* MoGeSi (I4mm, no. 107): DFT (LDA) (remark: without LO-TO splitting) maximum zone-center phonon frequency (no LO-TO splitting) 364 cm-1
* BaSrZr2O6 (I-42m, no. 121): SevenNet-0 (machine-learned potential) (remark: without LO-TO splitting) maximum zone-center phonon frequency (no LO-TO splitting) 768 cm-1
* Zr2Ti2VN5 (Immm, no. 71): PET-OMat-S (machine-learned potential) (remark: not the ground state; without LO-TO splitting) maximum zone-center phonon frequency (no LO-TO splitting) 574 cm-1
* ErTaO4 (erbium tantalate) (I-4m2, no. 119): SevenNet-l3i5 (machine-learned potential) (remark: without LO-TO splitting) maximum zone-center phonon frequency (no LO-TO splitting) 682 cm-1